With MS0, we obtain for the (100) surface of ZrCoGe (P4/nmm) (7.6 Å film) an average DOS within approximately ±0.2 eV of the Fermi level of 0.588 states/eV per atom.

Calculations on a slab cut parallel to the (100) plane of CrRh8 (about 8 Å thick ({110} on the underlying cubic axes), with Au for the outermost Rh) with TM yield an average DOS within approximately ±0.2 eV of the Fermi level of 1.160 states/eV per atom, a spin polarization around the Fermi energy of 21.81 % and a highest spin moment of any atom of 1.903 μB.

With PBEsol, we obtain for the (100) surface of tetragonal BaCoRhGe2 (I-4m2) (6.1 Å film) an average DOS within approximately ±0.2 eV of the Fermi level of 0.587 states/eV per atom.

With HISS+SOC, we obtain for a slab cut parallel to the (10-10) plane of Sr6RhSb2 (about 8 Å thick (on the ordered crystal's own axes)) an average DOS within approximately ±0.2 eV of the Fermi level of 0.472 states/eV per atom.

Calculations on tetragonal MoRh3Al2 (P4/mmm) with PBEsol yield an average DOS within approximately ±0.2 eV of the Fermi level of 0.385 states/eV per atom, an isotropic shear modulus μ (Hill approximation) of 135.0 GPa, a VRH Young's modulus of 341.0 GPa, an elastic stiffness c11 of 438.0 GPa, an elastic stiffness c12 of 115.8 GPa and an elastic stiffness c13 of 174.6 GPa.

With HSE06, we obtain for In4Sn (P4/nbm) an average DOS within approximately ±0.2 eV of the Fermi level of 0.429 states/eV per atom.

Calculations on the (001) surface of cubic TbB12 (Fm-3m) (7.4 Å film) with PBEsol yield an average DOS within approximately ±0.2 eV of the Fermi level of 0.615 states/eV per atom and a highest spin moment of any atom of 5.867 μB.

Calculations on the (10-10) surface of hexagonal V2FePt6 (P-62m) (12.7 Å film) with PBEsol (remark: not the ground state; doubtful: the cells may be in different spin or electronic states, so their differences needn't come from the stated change) yield an average DOS within approximately ±0.2 eV of the Fermi level of 0.868 states/eV per atom, a spin polarization around the Fermi energy of -16.02 % and a highest spin moment of any atom of 3.023 μB.

Calculations on tetragonal Ti2NbCo (P4/mmm) with LDA yield an average DOS within approximately ±0.2 eV of the Fermi level of 1.075 states/eV per atom and a mean Fermi speed of 2.753 10⁵ m/s.

With HSE06, we obtain for a (001) film of Co2PtNi2 (about 8 Å thick ({110} on the underlying tetragonal axes), with Mn for the outermost Co) an average DOS within approximately ±0.2 eV of the Fermi level of 0.167 states/eV per atom, a spin polarization around the Fermi energy of 30.71 % and a highest spin moment of any atom of 4.346 μB.

With r²SCAN, we obtain for the (100) surface of MoNi5 (Cmmm) (3.6 Å film) an average DOS within approximately ±0.2 eV of the Fermi level of 1.448 states/eV per atom.

Calculations on the (10-10) surface of La3Pt2In3 (P-62m) (6.7 Å film) with r²SCAN (remark: doubtful) yield an average DOS within approximately ±0.2 eV of the Fermi level of 0.773 states/eV per atom.